Simulation summary

r2SCAN+U predicts that Fe2PdF6 [P4_2/mnm] has an enthalpy of formation of -2.16 eV per atom.